When CoGaGe [P4/nmm, no. 129] is calculated with r²SCAN, the electrons per atom (filled shells, Co 3d) is 8.0, the band centre from the Fermi level (filled shells, Co 3d) is -1.97 eV, the electrons per atom (filled shells, Ga 4s) is 1.1, the band centre from the Fermi level (filled shells, Ga 4s) is -6.98 eV, the electrons per atom (filled shells, Ga 4p) is 2.1 and the band centre from the Fermi level (filled shells, Ga 4p) is -4.63 eV.
When NaClO2·3H2O [P-1, no. 2] is calculated with r²SCAN+rVV10, the elastic constant (C45) is -1.1 GPa, the elastic constant (C46) is 0.8 GPa and the elastic constant (C56) is 1.9 GPa.
We ran r²SCAN on arsenopyrite-type CoSb2 and found that its mean Bader basin volume (Co) is 13.3 Å³ and its mean Bader basin volume (Sb) is 23.5 Å³.
We ran r²SCAN on BeF4KNa [P21/m, no. 11] and found that its mean Bader basin volume (K) is 18.4 Å³, its mean Bader basin volume (Na) is 8.2 Å³, its mean Bader basin volume (Be) is 1.3 Å³ and its mean Bader basin volume (F) is 15.4 Å³.